DFT results

Compound; Space group; System; measured; Functional; Result
L12 LaPd3; Pm-3m; -1% biaxial strain in the (001) plane; -; GGA-PBEsol; "calculated density 10.75 g/cm³; mean nearest-neighbour (NN) spacing 2.905 Å; minimum distance from La to its nearest neighbors 2.905 Å; d_max from La to its first coordination shell 2.935 Å; lattice strain Δd/d0 of the (001) planes 1.028 %"
rock-salt copper(I) bromide; -; -; CuBr (F-43m): density 5.05 g/cm³; GGA-PBEsol; "calculated density 6.465 g/cm³; mean nearest-neighbour (NN) spacing 2.641 Å; a 5.282 Å; average of the 6 shortest interatomic distances from the Cu site 2.641 Å"
Ni8In2Se; P4/mmm; -; -; DFT-LDA; "calculated density 9.621 g/cm³; mean nearest-neighbour (NN) spacing 2.440 Å; a 3.659 Å; unit-cell parameter c 10.03 Å; mean radius of the first coordination shell around the nickel site 2.564 Å"
Nb2IrNiSi2; R-3m; -; -; GGA-PBEsol; "calculated density 8.373 g/cm³; mean nearest-neighbour (NN) spacing 2.466 Å; a 3.880 Å; unit-cell parameter c 22.50 Å; average of the 6 shortest interatomic distances from the Ir site 2.535 Å"